monoclinic HfO2, hydrogen at an interstitial site neighboring substitutional strontium on the hafnium site, total magnetic moment 1 μB for q = -2 and 0 μB for q = -3
functional: HISS
remark: one charge is never the lowest (negative U); the pair isn't bound at some charges; one vibration describes it poorly; the host also self-traps holes; such barriers missed their lab check, and real ones can be far lower
Marcus capture barrier (hole capture at charge -3): 0.21 eV

Si, hydrogen at an interstitial site neighboring a gold substitutional, total magnetic moment 1 μB for q = +1 and 2 μB for q = 0
functional: HSE06
remark: the spin is unsure; such barriers missed their lab check, and real ones can be far lower
Marcus capture barrier (electron capture at charge +1): 1.84 eV
Marcus capture barrier (hole capture at charge 0): 0.05 eV